DFT results

We ran WC on GaRhZr [Pnma] and found that its density of states N(E) averaged over approximately EF ± 0.4 eV is 0.617 states/eV per atom.
When AsCsNa2Se4 [I-42m] is calculated with HSE06, the computed energy band gap is 2.44 eV.
We ran r²SCAN on Zn7InN2 [P4/mmm] (remark: doubtful) and found that its density of states N(E) averaged over approximately EF ± 0.2 eV is 0.283 states/eV per atom.
We ran MACE-MPA-0 (machine-learned potential) on La2Ni2O5 [Pbam] and found that its average volume per atom is 13.0 Å3/atom.
When H2O6P2Zr [P-3m1] (+1.6% biaxial strain parallel to (0001), zero out-of-plane strain) is calculated with HSE06+D3, the mean nearest-neighbour distance is 1.524 Å, the minimum first-shell coordination distance d_min of P is 1.392 Å and the longest P–neighbour distance in the first coordination sphere is 1.520 Å.
We ran r²SCAN on CaF6Ti [Fm-3m] (biaxially strained by +2% in the (001) plane) (remark: doubtful) and found that its hole eff. mass (directional harmonic avg.) is 5.189 m_e.
We ran r²SCAN on Rh3SbZn2 [P-3m1] (uniaxial strain ε = -1.6% along [11-20]) and found that its average transverse strain is 0.884 %.
We ran HSE06 on ScB3N4 [P-43m] (P-42m order) and found that its average volume per atom is 7.7 Å3/atom.
We ran BEEF-vdW on CdCuLa3Si2Zn2 [Amm2] (same cell size and shape as Sc3CuZn2CdSi2) and found that its density of states N(E) averaged over approximately EF ± 0.2 eV is 0.545 states/eV per atom.
We ran DD-r2SCANH on Ba3O6Se [R-3] and found that its computed energy band gap is 5.77 eV.
We ran HSE06 on Al4LuNb2 [I4/mmm] and found that its average volume per atom is 18.2 Å3/atom.
When O16SeSr2TeV4 [C2/m] (uniaxial strain ε = +0.5% along [100]) is calculated with PBEsol, the average volume per atom is 15.2 Å3/atom.
We ran rev-vdW-DF2 on GeO3Sn [R-3] and found that its average volume per atom is 15.1 Å3/atom.
When MgOSc3 [Cmmm] is calculated with revTPSS, the density of states N(E) averaged over approximately EF ± 0.2 eV is 0.617 states/eV per atom.
When GaP2Zr6 [P-62m] (biaxially strained by +1.5% in the (0001) plane) is calculated with r²SCAN, the a is 7.370 Å, the cell length c is 3.768 Å, the crystal density is 6.362 g/cm^3, the mean nearest-neighbour distance is 2.779 Å, the minimum first-shell coordination distance d_min of Ga is 2.683 Å and the longest Ga–neighbour distance in the first coordination sphere is 3.046 Å.
We ran vdW-DF3-opt2 on Hg3Cu7 [C2/m] and found that its computed energy band gap is 0.00 eV.